Computed values

| compound | symmetry | case | method | VBM depth below vacuum [eV] |
|---|---|---|---|---|
| Hg2ZnSTe2 | I-4m2 | (100) surface, 4.3 Å film | HSE06 | 5.6 |
| CsLaTe2 | R3m | (11-20) surface, 4.7 Å film | PBEsol+D3(BJ) | 4.7 |